Simulation summary

Q: What does PET-MAD-S 1.6 (machine-learned potential) give for Sr2AuN in R3m?
A: The shear modulus (Hill average) is 26.27 GPa, the Young's modulus (Hill average) is 67.45 GPa, the elastic constant C11 is 80.66 GPa, the elastic constant C12 is 31.89 GPa, the elastic constant C13 is 35.45 GPa and the elastic constant C33 is 104.6 GPa.

Task: estimate the PET-OMat-S (machine-learned potential) result for tetragonal Mg₂NbIn in P4/mmm, no. 123.
Answer: shear modulus (Hill average) 58.43 GPa, Young's modulus (Hill average) 140.0 GPa, elastic constant C11 138.5 GPa, elastic constant C12 60.76 GPa, elastic constant C13 45.49 GPa and elastic constant C33 120.0 GPa

Task: estimate the DFT-PBEsol result for cubic KRbAgRhF₆ in F4̄3m, no. 216.
Answer: shear modulus (Hill average) 13.38 GPa, Young's modulus (Hill average) 37.19 GPa, highest zone-centre vibration of the computed cell 506.3 cm⁻¹, Poisson's ratio (Hill average) 0.390, longitudinal speed of sound in a polycrystal 3.976 km/s and transverse speed of sound in a polycrystal 1.690 km/s

Task: estimate the DFT-r2SCAN result for cubic Ra₂YAsO₆ in Fm3̄m, no. 225.
Answer: shear modulus (Hill average) 88.96 GPa, Young's modulus (Hill average) 222.1 GPa, Poisson's ratio (Hill average) 0.248, longitudinal speed of sound in a polycrystal 5.671 km/s and transverse speed of sound in a polycrystal 3.281 km/s

Task: estimate the PET-OMat-S (machine-learned potential) result for Ba2MgCd3Ge4 in C222.
Answer: shear modulus (Hill average) 25.66 GPa, Young's modulus (Hill average) 63.62 GPa, highest zone-centre vibration of the computed cell 219.9 cm⁻¹, energy of mixing from BaMg2Ge2 and BaCd2Ge2 in the I4/mmm structure -2.928 meV/atom, Poisson's ratio (Hill average) 0.240 and longitudinal speed of sound in a polycrystal 3.543 km/s

Task: estimate the PET-OMat-S (machine-learned potential) result for BaSrMg2Zn4Ge4 in C2/m.
Answer: shear modulus (Hill average) 12.46 GPa, Young's modulus (Hill average) 34.30 GPa, highest zone-centre vibration of the computed cell 225.3 cm⁻¹, energy of mixing from SrMgZn2Ge2 and BaMgZn2Ge2 in the P-3m1 structure 3.248 meV/atom, Poisson's ratio (Hill average) 0.376 and longitudinal speed of sound in a polycrystal 3.462 km/s

Task: estimate the PET-MAD-S 1.6 (machine-learned potential) result for trigonal GeSi₁₁ in P3m1, no. 156.
Answer: shear modulus (Hill average) 54.85 GPa, Young's modulus (Hill average) 135.7 GPa, elastic constant C11 164.6 GPa, elastic constant C12 53.71 GPa, elastic constant C13 36.17 GPa and elastic constant C33 194.3 GPa

Q: What does PET-OMAD-S (machine-learned potential) give for NaBeP in P-6m2?
A: The shear modulus (Hill average) is 36.43 GPa, the Young's modulus (Hill average) is 88.24 GPa, the elastic constant C11 is 162.8 GPa, the elastic constant C12 is 31.02 GPa, the elastic constant C13 is 7.70 GPa and the elastic constant C33 is 77.12 GPa.